Calculated properties

HSE predicts that hexagonal Rb2BaAs2 [P63/mmc] has a formation energy per atom of -0.67 eV atom⁻¹.

r²SCAN+U+rVV10 gives trigonal FeAu3Cl6 [P-31m] a formation energy per atom of -0.44 eV atom⁻¹.

GGA-PBE gives hexagonal YFe5 [P6/mmm] a formation energy per atom of -0.05 eV atom⁻¹.

r²SCAN+D4 predicts that monoclinic (Se5S3)(Br2)2 [Cm] has a formation energy per atom of 0.04 eV atom⁻¹.

r²SCAN gives orthorhombic Hf2Ni2H [Amm2] a formation energy per atom of -0.45 eV atom⁻¹.

HSE gives tetragonal NaBaAgS2 [I-4m2] a formation energy per atom of -1.25 eV atom⁻¹.

GGA-PBE gives rhombohedral PdPtF6 [R-3] a formation energy per atom of -1.28 eV atom⁻¹.

r²SCAN predicts that tetragonal RhSn2 [I4/mcm] has a formation energy per atom of -0.36 eV atom⁻¹.